Computed values

## Ta<sub>2</sub>PtPd (#65), +1.5% biaxial strain in the (001) plane
DFT-PBEsol results
softest optical mode frequency at q = 0 (negative if unstable): 61.24 cm-1

## Sc<sub>2</sub>MgSe<sub>4</sub> (#160)
r2SCAN+D3(BJ)-ATM results
softest optical mode frequency at q = 0 (negative if unstable): 47.10 cm-1
mean clamped-ion dielectric constant: 6.535
long-wavelength refractive index n<sub>∞</sub> averaged over polarisation directions: 2.556

## ordered Ta<sub>0.25</sub>Nb<sub>0.75</sub>Mo (#47), +1.6% uniaxial strain along [010]
hybrid DFT (HSE06) results
softest optical mode frequency at q = 0 (negative if unstable): 96.63 cm-1

## Rb3WO3F3 (R3)
PET-MAD-S 1.6 (machine-learned potential) results
softest optical mode frequency at q = 0 (negative if unstable): 49.92 cm-1

## PoCl (#12), +1.5% biaxial strain in the (001) plane
rVV10 results
softest optical mode frequency at q = 0 (negative if unstable): 30.41 cm-1

## MgHgZn<sub>2</sub>S<sub>4</sub> (#160), -2.4% biaxial strain in the (0001) plane
PET-MAD-S 1.6+D3(BJ) (machine-learned potential) results
softest optical mode frequency at q = 0 (negative if unstable): 25.33 cm-1

## AuZn<sub>3</sub> (#221)
PET-OMat-S (machine-learned potential) results
softest optical mode frequency at q = 0 (negative if unstable): 65.05 cm-1

## Cr<sub>3</sub>WSb<sub>8</sub> (#89), -3.6% biaxial strain in the (110) plane
PET-OMat-S (machine-learned potential) results
softest optical mode frequency at q = 0 (negative if unstable): 33.78 cm-1